Br at a vacancy trap site in Ni (space group Fm-3m, No. 225) (ferromagnetic phase, 12 Ni in the first coordination shell of Br) was studied in RPBE, where its Br vibrational energy ħω (lowest of three modes, frozen host lattice) equals 10 meV, its Br LVM energy (middle of 3 modes, fixed host) equals 10 meV and its highest of the three localised-mode energies of bromine (frozen host) equals 10 meV.
Interstitial Br diffusion in Mo3Si (space group Pm-3n, No. 223) (at the top of the highest barrier on the 3D diffusion pathway, 3 Mo and 2 Si neighboring Br) was studied in r²SCAN, where its lower vibrational energy ħω of Br perpendicular to the migration path (host atoms fixed) equals 37 meV and its ħω of Br (stiffer of two modes perpendicular to the path, fixed host) equals 37 meV.